First-principles data

Q: What does ωB97X-D3(BJ) give for gaseous PtF(acac)⁻ (doublet, anion of: (acetylacetonato)fluoroplatinum)?
A: The net Hirshfeld charge on the Pt atom is 0.01 e, the net Hirshfeld charge on the F atom is -0.47 e, the acac ligand charge (Hirshfeld) is -0.54 e, the net Hirshfeld spin population at the Pt site is 0.86, the net Hirshfeld spin population at the F site is 0.02 and the Hirshfeld spin population on the acac ligand is 0.12.